Computed values

r2SCAN+U gives Lu1 Mn1 O3 (P6_3cm) an electron mass (in the ab plane) of 0.75 m_e and an electron mass (along c) of 9.4 m_e.